HSE06 on r²SCAN geometries run on amorphous InGaZnO4 quenched at 3 K/ps, O atom (bonded to 3 Ga; 2.48 Å from the defect) at interstitial H (charge -1; as a hydroxyl; nearest metals Ga at 2.4 Å, In at 2.5 Å, In at 2.8 Å, In at 3.2 Å and Zn at 3.3 Å) (remark: such values missed their lab check; a learned potential made the glass; it may ionize in a larger cell; metals trap two of the electrons, and in HSE06 such forms are almost never as stable as charge +1; includes a lasting rearrangement of the glass) finished: ¹⁷O QCC (C_Q) = 5.78 MHz
transition-state theory on HSE06-D3(BJ)//r²SCAN+rVV10 run on a-SiO2 (4.1 Si-CH3/nm²), etch step (*O)3Si(CH3) + HF(g) → (*O)2SiF(CH3) + *OH (HF breaking the Si-O back bond), reacting Si initially has nearest neighbors O at 1.62, 1.64 and 1.67 Å and C at 1.85 Å and loses its bond to the one at 1.62 Å, 1.45 nm² cell (remark: r2SCAN+rVV10 missed its lab check on barriers; may include the release of crowding strain; one patch of a glass that a learned potential made; one site of one small amorphous model) finished: log₁₀[r(1 Torr, 25 °C)/s⁻¹] for reaction from the gas phase (r per free site) = -11.3, log₁₀[r(1 Torr, 250 °C)/s⁻¹] for reaction from the gas phase (r per free site) = -5.4, log₁₀[r(1 Torr, 600 °C)/s⁻¹] for reaction from the gas phase (r per free site) = -2.3, log10 of the rate constant in s⁻¹ for reaction from the adsorbed state at 25 °C = -7.7, log10 of the rate constant in s⁻¹ for reaction from the adsorbed state at 250 °C = 0.5, log10 of the rate constant in s⁻¹ for reaction from the adsorbed state at 600 °C = 4.9